Simulation summary

| Formula | Space group | Case | Theory | Remark | Maximum potential energy along the trajectory relative to the perfect crystal [eV] |
|---|---|---|---|---|---|
| BN | F-43m | primary B recoil, 184-atom simulation box at 0 K, individual trajectory at recoil energy 117 eV, 4 bonded N neighbours, impulse along [-1 1 0.2] at 43° to the direction towards one of them, B atom 2.5 Å forward along the recoil axis and 0.3 Å off it | RPBE on r2SCAN geometries | not checked against measurements | 83.82 |